First-principles data

adsorbed Al(CH3CH(CH2)CH3)3Cl on the Al–Sc-terminated (111) surface of Al3Sc by rev-vdW-DF2 => nearest-neighbour Cl_ads–Sc_surf distance 2.46 Å, max. Al-C bond length (adsorbate) 2.01 Å, d_max(C-C) within the adsorbate 1.54 Å, Al–Cl bond length in the adsorbate 2.46 Å